First-principles data

* a-InGaZnO (In:Ga:Zn = 1:1:2), O atom (bonded to 1 In, 1 Ga and 2 Zn; 3.99 Å from the defect) at an O vacancy holding one H (charge +1; as H on metal; the missing O was bonded to 1 Ga and 2 Zn; nearest metals Zn at 1.7 Å, Zn at 1.8 Å, Ga at 2.6 Å, Zn at 3.1 Å and Ga at 3.2 Å): HSE06 on r2SCAN geometries (remark: such values missed their lab check; a learned potential made the glass) quadrupole coupling C_Q of ¹⁷O 2.77 MHz
* neutral Be atom interacting with a neutral Ni atom in vacuum, lowest electronic state found, relative to the separate atoms: scalar-relativistic Hartree-Fock (remark: not checked against measurements) interaction energy (0.1 Å apart) 8027.9 eV, interaction energy (0.125 Å apart) 5606.2 eV, interaction energy (0.15 Å apart) 4094.5 eV, interaction energy (0.2 Å apart) 2351.2 eV, interaction energy (0.25 Å apart) 1441.3 eV, interaction energy (0.3 Å apart) 933.7 eV
* Ti3B4 [No. 71]: r2SCAN + Boltzmann transport (remark: this method missed its lab check) phonon-limited resistivity at 295 K (along a) 8.24 μΩ cm, phonon-limited resistivity at 295 K (along b) 16.6 μΩ cm, phonon-limited resistivity at 295 K (along c) 18.6 μΩ cm, phonon-limited resistivity at 295 K (averaged over directions) 12.8 μΩ cm
* Ru_5 on bare CoSi2(111) terminated by a Si-Co-Si trilayer, lowest form found, unreacted with the surface: r2SCAN+rVV10 (remark: this method missed its lab check; rests on an intact structure that is metastable against reacting with the surface; the flat form isn't level) energy to split into adsorbed clusters of 3 and 2 atoms 0.30 eV
* an isolated pair of neutral Mg and S atoms, lowest electronic state found, spin-unrestricted: scalar-relativistic r2SCAN net number of unpaired spins (0.6 Å apart) 0.00, net number of unpaired spins (0.7 Å apart) 0.00, net number of unpaired spins (0.8 Å apart) 0.00, net number of unpaired spins (0.9 Å apart) 0.00, net number of unpaired spins (1 Å apart) 0.00, net number of unpaired spins (1.1 Å apart) 0.00
* thermal ALD of NiSi on Ni/Si-terminated NiSi(111) from NiCp(NO), then SiH3Cl, doses: 10 Pa for 2 s then 100 Pa for 10 s, with 5 s purges: a mean-field microkinetic model on optB88-vdW//rev-vdW-DF2 (worse than guessing on published processes) (remark: this model missed its lab check; the model has no sink for the precursor's carbon, so any that stays limits growth; some by-products' volatility is assumed; saturation is unsure, as dense layers rebuild the surface; no growth of NiSi, with solid Si3N4 favoured; that may be false, as this functional puts deposition too far uphill; not yet steady) net Ni growth per cycle (200 °C) 0.010 atoms/nm², net Si growth per cycle (200 °C) 0.0062 atoms/nm²
* clean a-HfO2 slab, surface O atom (bonded to 2 Hf; 0.5 Å below the surface's top heavy atom; one of 2 alike): r2SCAN ΔSCF on r2SCAN+rVV10 geometries (remark: its lab check passed, but had no case like this; one small patch, and a learned potential made the glass) core-level O 1s binding energy (from the vacuum level, calibrated to one measured line) 534.55 eV, core-level O 1s binding-energy shift (relative to the substrate's own line) -1.05 eV, initial-state part of the O 1s shift (relative to the substrate's own line) -1.06 eV, final-state (screening) part of the O 1s shift (relative to the substrate's own line) 0.01 eV
* wurtzite Al0.67Sc0.33N co-doped with Ca (4.17% of cation sites) and Si (4.17% of cation sites), stress-free, one quasi-random Al28Sc16Si2Ca2N48 cell: r2SCAN+rVV10 (remark: this method missed its lab check) electromechanical coupling kt² 19.2 %
* alpha-As2Se3, silicon atom occupying a selenium lattice site, on the 4e site with 2 As neighbours at a mean 2.43 Å: HSE06 hybrid DFT distance from the Si atom to its nearest neighbour, Se (charge -1) 2.39 Å, displacement of the Si atom from the lattice site (charge -1) 0.21 Å, distance from the Si atom to its nearest neighbour, As (charge -2) 2.39 Å, displacement of the Si atom from the lattice site (charge -2) 0.68 Å
* Si–C bond cleavage in the SiC or SiCO cluster model SiF3-CH(SiH3)2 by HF in aqueous solution, 3 further explicit waters, etchant at 1 mol/L, associative path: ωB97M-V/SMD//B3LYP-D4 (remark: this method missed its lab check; the change with temperature is unreliable) Gibbs energy barrier at 80 °C (largest rise from the reactants or any minimum reached first) 158.9 kJ/mol, log10 of the Eyring rate per bond in s⁻¹ (80 °C, 1 mol/L of etchant) -10.6
* monoclinic (P21/c) Hf0.5Zr0.5O2 with Ce on 6.25% of the cation sites, clamped to the polar phase's (001) plane at +1% biaxial strain, in its own lowest orientation, one quasi-random Hf15Zr15Ce2O64 cell: r2SCAN+rVV10 (remark: not checked against measurements) energy relative to the polar Pca21 film -23.3 meV per formula unit
* the reaction (CH3)3CN* → CH3C(CH2)(CH3)N* + H* on Mo(321): harmonic transition-state theory on RPBE//rev-vdW-DF2 log10 of the forward rate constant in s⁻¹ (200 °C) 0.5, log10 of the forward rate constant in s⁻¹ (300 °C) 2.5, log10 of the forward rate constant in s⁻¹ (400 °C) 3.9, log10 of the backward rate constant in s⁻¹ (300 °C, per site at unit coverages) -0.3